Computed values

low-density amorphous InGaZnO4 (5.24 g/cm³), O atom (bonded to 3 In and 1 Ga at 1.97 to 2.20 Å), defect-free quenched configuration #1 by r2SCAN with semicore states (remark: such values missed their lab check; a learned potential made the glass) → quadrupole coupling C_Q of ¹⁷O -3.14 MHz